Computed values

| crystal | symmetry | method | lowest zone-center optical phonon frequency (negative if imaginary) [cm^-1] |
|---|---|---|---|
| HfTiSSe3 | Pm, monoclinic | rVV10 | -48.89 |
| Ag2CdGeSe3Te | Cm, monoclinic | PBEsol | 25.38 |
| MnS2O6F2 | P-3, trigonal | LDA+U | 102.6 |
| CaRhGa3 | I4mm, tetragonal | PET-OMat-S (machine-learned potential) | 76.31 |